Q: What does RPBE//r2SCAN+rVV10 give for the reaction GaCl(g) → GaCl* (adsorption of a growth species) on H-covered GaN(0001) (H on three top atoms in four, 1.05 nm² cell) (remark: not checked against measurements)?
A: The adsorption energy E_ads (negative if bound) is -0.88 eV.

Q: What does transition-state theory on rev-vdW-DF2//r2SCAN+rVV10 give for the reaction N-H* + MoO2Cl2 → N-MoO2Cl* + HCl at a full inhibitor layer of CF3C2H4SH (bound by CF3C2H4SH + NH2* → C3H4SF3* + NH3; 3.4 per nm²), less one molecule per cell, on amorphous Si3N4 with 4.3 NH2 and 4.3 NH per nm² (1.16 nm² cell, gas at 10 Pa) (remark: not checked against measurements; a lower path may exist; its edge-sharing tetrahedra may be unusually reactive; one patch of a glass that a learned potential made; the reference layer relaxed to a lower form; the slab has a lower form; with estimated vibrations)?
A: The Arrhenius Ea of the reaction from the adsorbed state at 400 °C is 0.97 eV, the log k (base 10, k in s⁻¹) for the surface reaction from the adsorbed state at 400 °C is 6.0, the log kb (base 10, backward reaction, s⁻¹) at 400 °C is 11.6 and the log10 of the reactive sticking coefficient at 400 °C is -7.2.

Q: What does scalar-relativistic r2SCAN give for an isolated pair of neutral Ca and Xe atoms (lowest electronic state found)?
A: The E_HOMO at R = 0.6 Å is -4.20 eV, the E_HOMO at R = 0.7 Å is -4.50 eV, the E_HOMO at R = 0.8 Å is -5.11 eV, the E_HOMO at R = 0.9 Å is -3.41 eV, the E_HOMO at R = 1 Å is -2.34 eV and the E_HOMO at R = 1.1 Å is -3.42 eV.

Task: estimate the optB88-vdW//rev-vdW-DF2 result for atomic C adsorbed on Al-terminated γ-TiAl(110) (remark: the same calculation in rev-vdW-DF2 missed its lab check).
Answer: formation energy referenced to gas-phase CH4 and H2 1.18 eV